Simulation summary

| Crystal | Symmetry | Theory | Remark | Mixing enthalpy with respect to P4/mmm Ta$_{2}$Ru$_{5}$Co and P4/mmm Mo$_{2}$Ru$_{5}$Co [meV atom⁻¹] |
|---|---|---|---|---|
| CoRu5MoTa | I4mm, #107 | BEEF-vdW | doubtful: it includes the strain energy of another functional's geometry | -3.255 |